| formula | case | functional | remark | result |
|---|---|---|---|---|
| Na2Si2O5 (amorphous) | reaction Na-O + H2 → Na-H + H-O of one molecule with one Na-O bond, at a representative 2.23 Å Na–O bond, with the attacked Na coordinated by 5 O, and the leaving O by 1 Si and 3 Na at 97°, 97° and 134° to that bond | r2SCAN+rVV10 | barely checked against measurements; a learned potential made the glass; other bonds change too; probably about 0.2 eV too low, to judge by coupled cluster on molecules; the search is unsure in glasses with a metal; the attacked bond doesn't fully break | transition-state energy relative to the gas-phase molecule and pristine glass 1.80 eV; ETS − E(lowest state of the molecule beside the bond) 1.96 eV |
| boron-doped amorphous silica (4 B per 15 Si, Si30B8O72 supercell) | reaction Si-O + H2 → Si-H + H-O of one molecule with one Si-O bond, typical-bond average, N = 3 | r2SCAN on r2SCAN+rVV10 geometries | barely checked against measurements; the glass is a bond-switching model; probably about 0.2 eV too low, to judge by coupled cluster on molecules | transition-state energy relative to the gas-phase molecule and pristine glass 2.75 eV; ETS − E(lowest state of the molecule beside the bond) 2.70 eV |
| amorphous GeS2 | reaction S-S + HCl → S-Cl + H-S of one molecule with one S-S bond, at one 2.06 Å bond picked as typical, with the attacked S bonded to 1 S and 1 Ge, and the leaving S to 1 S and 1 Ge at an angle of 95° to the bond | r2SCAN on r2SCAN+rVV10 geometries | barely checked against measurements; a learned potential made the glass; other bonds change too; probably about 0.2 eV too low, to judge by coupled cluster on molecules; the highest of 2 saddles | transition-state energy relative to the gas-phase molecule and pristine glass 1.61 eV; ETS − E(lowest state of the molecule beside the bond) 1.49 eV |
| amorphous SiO2 with 2.1 OSiMe3 and 2.1 OH per nm² | etch step (*O)3Si(OH) + HF(g) + NH3(g) → (*O)3SiF + H2O(g) + NH3(g) (HF replacing OH, with NH3 as the proton's relay), at the Si that starts bonded to O at 1.60, O at 1.61, O at 1.62 and O at 1.65 Å, whose 1.62 Å bond breaks, 1.45 nm² cell | RPBE//r2SCAN+rVV10 | r2SCAN+rVV10 missed its lab check on barriers; one patch of a glass that a learned potential made; one site of one small amorphous model | ETS (relative to separated reactants) 0.68 eV; reverse barrier height measured from the adsorbed product state 1.31 eV |
| InGaZnO4 (amorphous) | reaction Zn-O + H2 → Zn-H + H-O of one molecule with one Zn-O bond, a single bond of length 2.05 Å selected for low TS energy, target Zn bound to 4 O, departing O bound to 2 Ga plus 2 Zn at 99°, 113° and 126° from the bond | r2SCAN on r2SCAN+rVV10 geometries | barely checked against measurements; a learned potential made the glass; other bonds change too; probably about 0.2 eV too low, to judge by coupled cluster on molecules; the search is unsure in glasses with a metal; reducing the cations instead may be far more favourable | transition-state energy relative to the gas-phase molecule and pristine glass 0.95 eV; ETS − E(lowest state of the molecule beside the bond) 0.92 eV |
| H12Si108 model of a-Si:H with 10% H | reaction Si-H + HCl → Si-Cl + H2 of one molecule with one Si-H bond, one typical site, bond length 1.5 Å, first shell of attacked Si: H 1.50 Å, Si 2.33 Å, Si 2.35 Å, Si 2.48 Å, first shell of leaving H: 1 Si | r2SCAN on r2SCAN+rVV10 geometries | barely checked against measurements; a learned potential made the glass; some cells of the glass have a lower form; probably about 0.2 eV too low, to judge by coupled cluster on molecules | transition-state energy relative to the gas-phase molecule and pristine glass 1.35 eV |
| amorphous SnO2 | reaction Sn-O + H2O → Sn-OH + H-O of one molecule with one Sn-O bond, at one 2.05 Å bond picked as typical, with the attacked Sn bonded to 6 O, and the leaving O to 3 Sn at angles of 102° and 130° to the bond | r2SCAN+rVV10 | barely checked against measurements; a learned potential made the glass; other bonds change too; probably about 0.2 eV too low, to judge by coupled cluster on molecules; the search is unsure in glasses with a metal; the attacked bond doesn't fully break; includes a lasting rearrangement of the glass | transition-state energy relative to the gas-phase molecule and pristine glass 1.40 eV |
| Si-rich hydrogenated amorphous silicon nitride (a-SiN:H, 13 at.% H, Si52N56H16 supercell) | reaction Si-N + HCl → Si-Cl + H-N of one molecule with one Si-N bond, one bond chosen as representative, 1.71 Å long, coordination 4 N at the attacked Si and 3 Si at the leaving N, angles to the bond at that N 105° and 117° | r2SCAN on r2SCAN+rVV10 geometries | barely checked against measurements; the glass is a bond-switching model; probably about 0.2 eV too low, to judge by coupled cluster on molecules; the attacked bond doesn't fully break | transition-state energy relative to the gas-phase molecule and pristine glass 2.57 eV; ETS − E(lowest state of the molecule beside the bond) 2.32 eV |
| HfSiO4 (amorphous) | reaction Si-O + CH3OH → Si-OCH3 + H-O of one molecule with one Si-O bond, at a representative 1.66 Å Si–O bond, with the attacked Si coordinated by 4 O, and the leaving O by 1 Si and 2 Hf at 100° and 101° to that bond | r2SCAN on r2SCAN+rVV10 geometries | barely checked against measurements; a learned potential made the glass; probably about 0.2 eV too low, to judge by coupled cluster on molecules; the search is unsure in glasses with a metal; the highest of 2 saddles; a higher saddle may lie on the way | transition-state energy relative to the gas-phase molecule and pristine glass 2.07 eV |
| amorphous organosilicate dielectric (SiCOH) with a CH2 bridge fraction of 0.25 (model composition Si32C16O48H32) | reaction Si-C + CH3OH → Si-OCH3 + H-C of one molecule with one Si-C bond, attack on Si bonded to 3 O and 1 C, cleaving one 1.84 Å bond to C that carries 2 H and 2 Si, at 106°, 111° and 117° to that bond, site chosen for low product energy | r2SCAN on r2SCAN+rVV10 geometries | barely checked against measurements; the glass is a bond-switching model; probably about 0.2 eV too low, to judge by coupled cluster on molecules | transition-state energy relative to the gas-phase molecule and pristine glass 1.96 eV; ETS − E(lowest state of the molecule beside the bond) 2.32 eV |
| Y2O3 (amorphous) | reaction Y-O + H2 → Y-H + H-O of one molecule with one Y-O bond, at one 2.28 Å Y–O bond chosen for a low-energy product, with the attacked Y bonded to 6 O and the leaving O bonded to 4 Y at 89°, 100° and 134° to the bond | r2SCAN on r2SCAN+rVV10 geometries | barely checked against measurements; a learned potential made the glass; other bonds change too; probably about 0.2 eV too low, to judge by coupled cluster on molecules; the search is unsure in glasses with a metal; the attacked bond doesn't fully break | transition-state energy relative to the gas-phase molecule and pristine glass 0.69 eV; ETS − E(lowest state of the molecule beside the bond) 0.32 eV |
| H-containing amorphous SiBCN (8 at.% H, simulated as Si28B24N54C8H10) | reaction B-C + CH3OH → B-OCH3 + H-C of one molecule with one B-C bond, attack at B with 2 N and 1 C nearest neighbors, breaking a typical 1.6 Å bond to C, which has 4 B neighbors and bond angles of 108°, 118° and 119° with that bond | r2SCAN on r2SCAN+rVV10 geometries | barely checked against measurements; the glass is a bond-switching model; this glass's gap and easiest reactions may be those of defects; probably about 0.2 eV too low, to judge by coupled cluster on molecules | transition-state energy relative to the gas-phase molecule and pristine glass 1.81 eV; ETS − E(lowest state of the molecule beside the bond) 2.28 eV |
| GeO2 (amorphous) | reaction Ge-O + HCl → Ge-Cl + H-O of one molecule with one Ge-O bond, representative scissile bond of 1.74 Å, attacked Ge center 4-fold coordinated by O, departing O 2-fold by Ge with a bond angle of 127° | r2SCAN+rVV10 | barely checked against measurements; a learned potential made the glass; other bonds change too; probably about 0.2 eV too low, to judge by coupled cluster on molecules; the attacked bond doesn't fully break; a higher saddle may lie on the way | transition-state energy relative to the gas-phase molecule and pristine glass 0.56 eV; ETS − E(lowest state of the molecule beside the bond) 0.96 eV |
| CaMgSi2O6 (amorphous) | reaction Si-O + NH3 → Si-NH2 + H-O of one molecule with one Si-O bond, at one 1.6 Å bond picked as typical, with the attacked Si bonded to 4 O, and the leaving O to 1 Si, 1 Mg and 1 Ca at angles of 118° and 144° to the bond | r2SCAN on r2SCAN+rVV10 geometries | barely checked against measurements; a learned potential made the glass; other bonds change too; probably about 0.2 eV too low, to judge by coupled cluster on molecules; the search is unsure in glasses with a metal; leaves out any barrier to the bond's final parting | transition-state energy relative to the gas-phase molecule and pristine glass 2.30 eV |
| amorphous As2Se3 | reaction As-Se + H2 → As-H + H-Se of one molecule with one As-Se bond, at one 2.44 Å bond picked for a low transition state, with the attacked As bonded to 3 Se, and the leaving Se to 2 As at an angle of 84° to the bond | r2SCAN on r2SCAN+rVV10 geometries | barely checked against measurements; a learned potential made the glass; other bonds change too; probably about 0.2 eV too low, to judge by coupled cluster on molecules | transition-state energy relative to the gas-phase molecule and pristine glass 1.20 eV; ETS − E(lowest state of the molecule beside the bond) 0.87 eV |
| Zn2SiO4 (amorphous) | reaction Si-O + NH3 → Si-NH2 + H-O of one molecule with one Si-O bond, at a representative 1.64 Å Si–O bond, with the attacked Si coordinated by 4 O, and the leaving O by 1 Si and 2 Zn at 121° and 125° to that bond | r2SCAN+rVV10 | barely checked against measurements; a learned potential made the glass; other bonds change too; probably about 0.2 eV too low, to judge by coupled cluster on molecules; the search is unsure in glasses with a metal; the highest of 2 saddles; a higher saddle may lie on the way | transition-state energy relative to the gas-phase molecule and pristine glass 2.18 eV |